Formula & Space group & Case & Method & Remark & Result \\
\hline
N on Si's site with added H near the interface of Si4O5N2 on Si(001) & - & 3.9 Å into the Si from interface 1 & HISS & one site in one model; shallow levels aren't counted & stable charge state throughout the Si band gap 0.00 e \\
a shorted capacitor of wurtzite ZnO (0001) between NiAl(110) electrodes & - & 8 cation planes thick, CsCl-type NiAl strained to fit the film, abrupt single-domain model, at the interface that the polarization points away from & r2SCAN+rVV10 & not checked against measurements & interlayer spacing between the last cation layer of the film and the first electrode layer 2.61 Å; out-of-plane buckling of the electrode's atomic layer adjacent to the film 0.69 Å; Bader charge per unit area of the electrode half nearer the interface 5.98 e/nm²; average atoms-in-molecules (AIM) charge q(O) of the film's outermost oxygen -1.39 e; maximum height of the film's O atoms above its outermost cation plane 0.73 Å \\
O_i in a-Ga-Zn-O (Ga:Zn = 2:1) & - & mean across sites & r²SCAN & a learned potential made the glass; not checked against measurements; a lower hop is often missed & lowest single-hop barrier (charge -2, the spare oxide ion moves on) 0.95 eV \\
O-enriched TiN(001)/monoclinic ZrO2(010)/TiN(001) heterostructure (O excess of 5.5 nm⁻²) & - & O vacancy (4.2 Å into the monoclinic ZrO2(010) from the electrode's outer plane; nearest its centre are O at 1.6 Å, Zr at 2.2 Å and Zr at 2.3 Å) in a stack & PBEsol on r2SCAN geometries & atoms' shifts narrowly missed their lab check; one small model of the interface & change in O 1s binding energy on introducing the defect (initial-state model, 2-atom average at 2.6 Å from the defect centre) 0.18 eV; defect-induced O 1s BE shift in the initial-state approximation (one atom, 2.8 Å from the defect center) -0.05 eV; defect-induced O 1s BE shift in the initial-state approximation (one atom, 2.9 Å from the defect center) 0.13 eV; defect-induced O 1s BE shift in the initial-state approximation (one atom, 3.4 Å from the defect center) -0.01 eV; defect-induced ΔE_B(Zr 3d) (initial state, one atom 3.5 Å from the defect center, lower of 2 distinct values there) 0.09 eV; initial-state contribution to the defect-induced Zr 3d binding-energy shift ΔE_B of an individual atom 3.5 Å from the defect center (algebraically higher of 2 distinct shifts at that distance) 0.19 eV \\
the reaction Al(CH3CH(CH2)CH3)2(CH2CHCH2)* → Al(CH3CH(CH2)CH3)(CH2CHCH2)* + CH3CH(CH2)CH3* on Al-terminated Ni2Al3(10-11) & - & - & harmonic transition-state theory on r2SCAN+rVV10//rev-vdW-DF2 & the same calculation in rev-vdW-DF2 missed its lab check on barriers; the barrier may be too low, as DFT didn't follow the whole path & 200 °C forward rate constant, log10(k/s⁻¹) 9.2; 300 °C forward rate constant, log10(k/s⁻¹) 9.8; 400 °C forward rate constant, log10(k/s⁻¹) 10.2; base-10 logarithm of the per-site reverse rate constant in s⁻¹ at 300 °C and unit coverages 4.2; log₁₀ of the surface reaction probability per collision from the gas phase at 300 °C 0.0 \\
single cobalt atom on the (10-10) face of ruthenium & - & - & GGA-PBEsol & the same calculation in r2SCAN+rVV10 missed its lab check on barriers & E_a for hopping along the fast-diffusion direction 0.412 eV; hopping diffusion barrier along the second easiest direction 1.052 eV \\
three-coordinated Si defect (2 × Si, 1 × O neighbors) near the interface of Si(001) with SiO2 & - & 1.2 Å into the Si from interface 1, total charge 0, reaction: Si-H → bare Si + H on a nearby anion & r2SCAN + harmonic transition-state theory & one path at one site in one model; only H's modes are counted; no tunnelling; the same calculation in HSE06 missed its lab check & KIE (k_H/k_D) of the forward reaction at 125 °C 2.4; KIE (k_H/k_D) of the forward reaction at 400 °C 1.8 \\
non-crystalline In–Ga–Zn oxide with [In]:[Ga]:[Zn] = 10:1:1 & - & O atom (bonded to 2 In and 1 Ga; 2.75 Å from the defect) at an O vacancy (charge 0; the missing O was bonded to 2 In, 1 Ga and 1 Zn; nearest metals In at 1.4 Å, Ga at 1.7 Å, In at 2.5 Å, Zn at 2.6 Å and In at 3.5 Å) & HSE06 on r2SCAN geometries & such values missed their lab check; a learned potential made the glass & ¹⁷O NMR quadrupolar coupling parameter C_Q 4.73 MHz \\
β-Si3N4(0001) with 6.0 NH2 and 6.0 NH per nm² & - & loss peak (mostly the N-H stretch of hydrogen-bonded NH2 bonded to Si; the higher in wavenumber of 2 such) in the infrared difference spectrum (after less before, reacting groups only, field normal to the surface, 20 cm-1 line width) of the step N-H* + N-Hf(NH2)3* → (N)2Hf(NH2)2* + NH3 (earlier: HfCl4 binds at N-H and loses Cl as HCl, then NH3 replaces the grafted group's Cl with NH2, releasing HCl (three times)), 1.5 nm² cell & r2SCAN+rVV10 & not checked against measurements; the product may have lower forms & loss of infrared intensity per cell, expressed as that of a single line of equal height 27 km/mol \\
O diffusion along the coincident-site W(110)/TiN(111) heterointerface (N-terminated TiN) & - & 14:13 surface unit cells, twist angle 0.8°, in-plane strain in TiN of 0.8% and -2.2% & GGA-PBEsol & the same calculation in r2SCAN missed its lab check; an idealized interface & E(substitutional O) − E(most stable O state there) 0.18 eV; energy penalty for interstitial occupancy by O relative to its most stable state there 0.00 eV \\
Si & Fd-3m & periodically ordered alloy containing 1 Se_Si per 16 Si lattice sites, cell formula Si15Se, SG R3m, charge 0, tensile axis [111], other σ_ij = 0 & r²SCAN & the cell distorts with no load, and only one orientation of that was followed; a metastable form, as the cell has a lower one with no load & minimum Si–Si distance at maximum stress among atoms that are neighbors in the unstrained crystal 2.31 Å; maximum Si-Si distance at maximum stress among pairs that are neighbors at zero strain 2.79 Å; d_min(Si–Se) at peak stress (neighbor pairs of the unstrained lattice) 2.47 Å; largest separation of initially neighbouring silicon and selenium atoms at the highest stress reached 2.47 Å \\
AlN & - & Si on the Al site next to a vacant Al site (SiAl–VAl), spin state with total moment 1 μB for defect charge -1 and 0 μB for defect charge -2, metastable form of the defect at charge -1 & DD-r2SCAN & from an extrapolated curve; such barriers missed their lab check, and real ones can be far lower & classical barrier to hole trapping by the defect in charge state -2, from configuration-coordinate curves 1.92 eV \\
ZnO & - & Rh on the Zn site (RhZn), charge +2, spin 1/2, about Cs symmetry, nucleus: O with 1 Rh at 1.89 Å and 3 Zn at 2.06 to 2.11 Å, 1.89 Å from the atom with the most spin & DD-PBE0 on HSE06 geometries & - & ¹⁷O isotropic hyperfine coupling constant -7.86 MHz; ¹⁷O anisotropic hfi parameter (A∥ − a)/2 -15.3 MHz; eQV_zz/h at the ¹⁷O nucleus -8.20 MHz; site spin magnetisation (Voronoi-cell integration) 0.076 electrons \\
gaseous TiCl3(hmds) & - & name: (bis(trimethylsilyl)amido)trichlorotitanium & binary-encounter-Bethe (BEB) theory on Hartree-Fock orbitals with an ωB97M-V threshold & not checked against measurements & total electron ionization (EI) cross-section maximum 35.8 Å²; electron energy at the ionization cross section maximum 74 eV \\
a-Al2O3-coated a-In3GaZn2O8 & - & O atom (bonded to 3 Al at 1.77 to 1.81 Å; 2.7 Å from the defect's centre; 1.1 Å into the amorphous Al2O3 from the interface) at an O vacancy (charge +2; 1.1 Å into the amorphous In3GaZn2O8 from the interface) in a stack & HSE06 ΔSCF & atoms' shifts narrowly missed their lab check; one small model of the interface; includes a wider rearrangement of the stack & O 1s core-level shift with respect to the mean binding energy in the interior of a-Al2O3 without the defect 1.53 eV \\
(01-12) surface of α-AlF3 at its pentacoordinate site & - & reaction Al(OiPr)* + 2 F* → Al vacancy + AlF2(OiPr)(g) at a top Al atom (originally bonded to 5 F), cell area 1.92 nm² & rev-vdW-DF2//r2SCAN+rVV10 & not checked against measurements & desorption energy of the volatile etch product 5.24 eV \\
gas-phase ligand exchange between Al(CH3)2Cl and GeH4 to form AlH(CH3)Cl and GeH3CH3 & - & - & transition-state theory with Eckart tunneling on ωB97M-V//ωB97X-D3(BJ) & not checked against measurements & log10 k at 100 °C (high-pressure limit, k in cm³ molecule⁻¹ s⁻¹) -31.6; log10 k at 200 °C (high-pressure limit, k in cm³ molecule⁻¹ s⁻¹) -27.8; log10 k at 300 °C (high-pressure limit, k in cm³ molecule⁻¹ s⁻¹) -25.3; log10 k at 400 °C (high-pressure limit, k in cm³ molecule⁻¹ s⁻¹) -23.6 \\
the reaction Rh(cod)(Cp)* → Rh(cyclo[CCH2CH2CHCHCH2CH2CH])(Cp)* + H* on Rh(211) precovered with 11.2 H per nm² & - & 1.78 nm² cell, cod: 1,5-cyclooctadiene & RPBE//rev-vdW-DF2 & an adsorbate's ring lies on the surface, and has nearly left its metal; the barrier may be too high, as the path starts above the reactants' lowest state; the reactant is unbound in this method, so this means little & activation energy from the adsorbed reactant 1.91 eV \\
bixbyite Sc2O3 & - & vacant O site next to a H interstitial (Va_O–H_i), charge -1, atom: Sc with 1 H at 2.01 Å and 5 O at 2.08 to 2.23 Å, 2.0 Å from the defect & PBEsol ΔSCF on r2SCAN geometries & such values missed their lab check, which had only other elements & Sc 2p binding energy shift with respect to the corresponding site in the pristine bulk -1.69 eV; Sc 2p XPS chemical shift vs. the mean of all scandium sites in the defect-free crystal -1.71 eV \\
CuAl2 & I4/mcm & random substitution of aluminum by silicon, 11.9 defects per 100 lattice sites, i.e. 18% of the Al sublattice & GGA-PBEsol & - & smallest nearest-neighbour separation between silicon atoms 2.47 Å; closest Si···Cu contact 2.44 Å; closest Si···Al contact 2.53 Å; smallest nearest-neighbour separation between copper atoms 2.34 Å; closest Cu···Al contact 2.48 Å; smallest nearest-neighbour separation between aluminum atoms 2.64 Å \\
Si40O40N18C10H14 model of amorphous SiOCN with 11 at.% hydrogen & - & reaction Si-C + HBr → Si-Br + H-C of one molecule with one Si-C bond, at one 1.86 Å bond picked as typical, with the attacked Si bonded to 2 O, 1 N and 1 C, and the leaving C to 2 H and 2 Si at angles of 109°, 110° and 112° to the bond, at the transition state & r2SCAN+rVV10 & the glass is a bond-switching model; the highest of 2 saddles; a higher saddle may lie on the way & imaginary vibrational frequency with the remaining glass atoms frozen 417 1/cm; r(Si_attacked–C_leaving) 2.06 Å; Si–Br_mol distance at the attacked Si 3.27 Å; interatomic distance between the reacting molecule's Br and the migrating H 1.96 Å; C···H distance (leaving atom to transferred atom) 1.28 Å \\
Sb-substituted In2O3 (Ia-3, 1.56% of In atoms replaced, dopant density 4.8×10²⁰ cm⁻³) & - & ordered array of neutral impurities, 6 nearest-neighbor O, pure host's r2SCAN lattice, spin-orbit coupling neglected & LAK on r2SCAN geometries & not checked against measurements & folding-corrected band slope dE/dk at the Fermi surface relative to the undoped band's 1.02; Fermi-surface spectral weight of the unfolded band 93 %; fraction of the band's weight on antimony at the Fermi surface 2.6 %; projected weight of the undoped band on the atom to be replaced, at the Fermi surface 0.9 % \\
monoclinic ZrO2 & P2_1/c & La on the Zr site next to a H interstitial (La_Zr–H_i), charge +1, spin 1/2, about C1 symmetry, nucleus: La with 7 O at 2.29 to 2.45 Å and 1 H at 2.86 Å, part of the defect, 2.35 Å from the atom with the most spin & DD-PBE0 on HSE06 geometries & a lower, rearranged state exists; the isotropic part lacks core polarization & ¹³⁹La isotropic hyperfine coupling constant 119 MHz; anisotropic ¹³⁹La hyperfine coupling constant b (A∥ = a + 2b) 40.6 MHz \\
α-Al2O3 & R-3c & Zn on the Al site next to Zn on the Al site (ZnAl–ZnAl), charge -1, spin 1/2, about C1 symmetry, nucleus: Zn with 6 O at 1.92 to 2.16 Å, part of the defect, 2.08 Å from the atom with the most spin & HSE & HSE06, which gave the structure, may spread the hole too far; the isotropic part lacks core polarization & isotropic hyperfine coupling constant of ⁶⁷Zn -41.9 MHz; ⁶⁷Zn dipolar hyperfine coupling T (A∥ = a_iso + 2T) 10.3 MHz \\